Computed values

Si, O_i-H_i associate, charge 0, spin 1/2, about Cs symmetry, nucleus: Si with 4 Si at 2.35 to 2.36 Å, 5.68 Å from the atom with the most spin, mean of 2 alike by r2SCAN on HSE06 geometries (remark: this charge is never the stable one; probably depends on the cell's size) -> net spin on the atom (in its Voronoi cell) 0.018 electrons